DFT results

Formula & Case & Theory & Remark & Result \\
\hline
dimerized Si(100)-(2×1), θ(H) = 1 ML, one H on every dimer atom & reaction Si-H* + SiMe3Cl → Si-Cl* + SiHMe3 (ligand's swap with surface hydrogen), 1.18 nm² simulation cell & r2SCAN+rVV10 & - & zero-point vibrational energy (ZPVE) correction to the adsorption energy of the reactant before it reacts 0.02 eV; zero-point vibrational energy (ZPVE) correction to the reaction energy between separated reactants and separated products 0.00 eV \\
otherwise H-terminated 4H-SiC(0001) with bilayer steps & reaction H(g) + SiH2Cl* → SiH2* + HCl(g) (abstraction by a radical) at a surface C atom at a step's edge, co-adsorbed H on an adjacent C, slab supercell with 2.62 nm² surface area per side & r2SCAN+rVV10 & - & zero-point vibrational energy (ZPVE) correction to the adsorption energy of the reactant before it reacts 0.02 eV \\
F-terminated α-Al2O3(0001) (15.3 F/nm²) & ligand transfer F* + Sn(acac)2 → acac* + SnF(acac), which hands acac to a top Al atom (originally bonded to 3 O and 3 F), in-plane supercell area: 1.37 nm2 & r2SCAN+rVV10 & - & ΔZPE_ads (before reaction) 0 eV; zero-point vibrational energy correction to the overall reaction energy, separated reactants to separated products -0.03 eV \\
low-cristobalite SiO2(101) with 4.9 single silanol groups per square nanometre & reaction O-SiMe2(NMe2)* + HCOOH → O-SiMe2(O2CH)* + HNMe2 (co-reactant's ligand exchange; following O-H* + SiMe2(NMe2)2 → O-SiMe2(NMe2)* + HNMe2; the grafted Si is bonded to one O of the surface), 1.63 nm² simulation cell & r2SCAN+rVV10 & - & zero-point vibrational energy (ZPVE) correction to the adsorption energy of the reactant before it reacts 0.00 eV; zero-point vibrational energy (ZPVE) correction to the reaction energy between separated reactants and separated products 0.04 eV \\
a-Si3N4 with 4.3 NH2/nm² and 4.3 NH/nm² & etch step (*N)3Si(NH2) + HF(g) → (*N)2SiF(NH2) + *NH (HF breaking the Si-N back bond), initial d(Si-N) = 1.72, 1.75, 1.77, 1.77 Å at the reacting Si, 1.77 Å bond broken, cell area 1.16 nm² & r2SCAN+rVV10 & one patch of a glass that a learned potential made; one site of one small amorphous model; the surface is metastable, as it has a lower form & zero-point vibrational energy (ZPVE) correction to the pre-reaction adsorption energy 0.09 eV \\
hydroxylated monoclinic ZrO2(001), with 7.5 bridging OH per nm² & reaction O-H* + HfCp(NMe2)3 → O-Hf(C5H5)(NMe2)2* + HNMe2 (first ligand exchange), 1.07 nm² cell & r2SCAN+rVV10 & a ligand has slipped in that state & ΔZPE of adsorption prior to reaction 0.01 eV \\
Mo(110), with half a layer of O in threefold hollows (2×1) & etch step *Mo + *OH + HBr(g) → *Mo-Br + H2O(g) (HBr turning OH into H2O; once the site has reacted with 1 HBr), 1.12 nm² cell & r2SCAN+rVV10 & - & ΔZPE_ads (before reaction) 0 eV; zero-point vibrational energy correction to the overall reaction energy, separated reactants to separated products 0.06 eV \\
bare wurtzite ZnO(10-10) & reaction Hf(NMe2)4 → Hf(NMe2)3* + NMe2* (dissociative adsorption), 1.34 nm² cell & r2SCAN+rVV10 & - & zero-point vibrational energy (ZPVE) correction to the adsorption energy of the reactant before it reacts -0.03 eV; difference in zero-point energy between the product and the separated reactants (product minus reactants) -0.03 eV \\
fluorinated monoclinic HfO2(001), with 7.6 bridging F per nm² & etch step HBr(g) → Br (on 1 Hf) + H (on 1 O) (HBr splitting its H-Br bond, starting over Hf and O), in-plane supercell area: 1.06 nm2 & r2SCAN+rVV10 & the surface is metastable, as it has a lower form & ΔZPE_ads (before reaction) 0.02 eV; reaction ZPE change, ΔZPE_rxn (product minus separated reactants) 0.15 eV \\
GaF3(01-12) at its fivefold site & ligand transfer F* + BCl3 → Cl* + BFCl2, which hands Cl to a top Ga atom (originally bonded to 5 F), 2.01 nm² cell & r2SCAN+rVV10 & - & ΔZPE_ads (before reaction) 0.03 eV \\
unterminated a-InGaZnO4 slab & etch step SF4(g) → F (on 1 Ga) + SF3 (on 1 O) (SF4 breaking its S-F bond), lateral cell size: 1.16 nm² & r2SCAN+rVV10 & one patch of a glass that a learned potential made & zero-point vibrational energy (ZPVE) correction to the pre-reaction adsorption energy 0.02 eV; ΔE_ZPE for forming the product from the separated reactants 0.02 eV \\
clean Si(001)-2×1 & reaction SiH2Cl2(g) → SiHCl2* + H* (dissociative adsorption; SiHCl2 goes to the Sn atom and H to the Si atom) at the two atoms of one dimer (bare Si and bare Sn), 2.36 nm² cell & r2SCAN+rVV10 & - & zero-point vibrational energy (ZPVE) correction to the adsorption energy of the reactant before it reacts 0.02 eV \\